Calculated properties

RPBE run on LaSi2 (I41/amd), interstitial O next to a vacancy of La (remark: not checked against measurements; probably only metastable against splitting into two defects) finished: formation energy above that of the most favorable O site, at the La-rich extreme where the formation energy of a native defect falls to zero = 2.54 eV, formation energy above that of the most favorable O site, at the Si-rich extreme where the formation energy of a native defect falls to zero = 0.17 eV, defect formation energy relative to the lowest-energy O site, with chemical potentials halfway between their extremes = 1.29 eV
DFT (PBEsol) run on hafnium disilicide (Cmcm, No. 63), complex of oxygen at an interstitial site and a silicon vacancy defect (O(i)–v(Si)), vacancy on the 4c Si site whose nearest neighbor is Si at 2.58 Å (remark: not checked against measurements) finished: formation energy above that of the most favorable O site, at the Hf-rich extreme where the formation energy of a native defect falls to zero = 0.78 eV, formation energy above that of the most favorable O site, at the Si-rich extreme where the formation energy of a native defect falls to zero = 1.66 eV, defect formation energy relative to the lowest-energy O site, with chemical potentials halfway between their extremes = 0.78 eV
DFT (PBEsol) run on zirconium trialuminide (I4/mmm, No. 139), complex of oxygen at an interstitial site and an aluminum vacancy defect (O(i)–v(Al)), vacancy on the 4e Al site, D023 structure (remark: not checked against measurements) finished: formation energy above that of the most favorable O site, at the Al-rich extreme where the formation energy of a native defect falls to zero = 2.41 eV, formation energy above that of the most favorable O site, at the Zr-rich extreme where the formation energy of a native defect falls to zero = 0.92 eV, defect formation energy relative to the lowest-energy O site, with chemical potentials halfway between their extremes = 1.36 eV
r2SCAN meta-GGA run on CaAl4 (I4/mmm, No. 139), complex of oxygen at an interstitial site and an aluminum vacancy defect (O(i)–v(Al)), vacancy on the 4d Al site (remark: not checked against measurements) finished: formation energy above that of the most favorable O site, at the Al-rich extreme where the formation energy of a native defect falls to zero = 0.40 eV, formation energy above that of the most favorable O site, at the Ca-rich extreme where the formation energy of a native defect falls to zero = 0.00 eV, defect formation energy relative to the lowest-energy O site, with chemical potentials halfway between their extremes = 0.04 eV